DFT results

With transition-state theory on rev-vdW-DF2//r2SCAN+rVV10 (no better than guessing on published processes), we obtain for the initial uptake of tricarbonyl(trimethylenemethane)ruthenium after the inhibitor 2,2,6,6-tetramethyl-3,5-heptanedione (enol) (100 Pa; a full layer wherever it stays) on bare Ru(0001) versus methylated amorphous SiO<sub>2</sub> (a model of SiOCH), with 2.8 Si-CH<sub>3</sub> and 1.4 OH per nm² (precursor supplied at 10 Pa) (remark: this method missed its lab check on sticking probabilities; first steps on ideal surfaces, not a film's selectivity; one patch of a glass that a learned potential made; the slab may have a lower form; this approach missed its lab check on selectivity; uptake on Ru(0001) is rough; uptake on SiOCH may be too low) a log10[uptake rate on Ru(0001) / uptake rate on SiOCH] at 150 °C of -13.0.